1. InSb3Te6 (Cm): PET-OMat-S (machine-learned potential) (remark: doubtful: it includes the strain energy of another functional's geometry) enthalpy of formation -0.14 eV per atom